First-principles data

At the PET-OMAD-S+D3(BJ) (machine-learned potential) level, monoclinic Cs5RbBr6 (P2/m) (-0.8% uniaxial deformation along [100]) shows a volume of 35 Å³/atom. According to DFT-PBE, B2 ruthenium aluminide (Pm-3m) (-1.2% uniaxial deformation along [110]) has a density of states within about 0.2 eV of the Fermi energy of 0.798 states/eV per atom, a ⟨vF⟩ of 5.510 10⁵ m/s, a total energy per atom referenced to zero strain of 1.783 meV atom⁻¹ and an applied uniaxial stress (σ > 0 for tension) of -3.547 GPa. According to rVV10, tetragonal PZO (P4mm) (remark: doubtful) has a calculated density of 7.644 g/cm^3 and a c of 4.301 Å. When PbZrO3 (Pbam) is measured, the density is 8.3 g/cm³. According to DFT-PBEsol, tetragonal VFe2Co (P4/mmm) (-0.75% uniaxial deformation along [100]) (remark: doubtful) has a magnetic moment of 1.1 μB per atom.